Calculated properties

formula & symmetry & case & theory & result \\
\hline
B4P3As & P3m1 & (11-20) surface, 4.8 Å film & HSE06 & γ_surf 1.75 J/m2 \\
MgGa2SnN4 & I-42m & Pb replacing Sn, substituted fraction x = 1/4 & SG4 & substitution energy E_sub 2.03 eV \\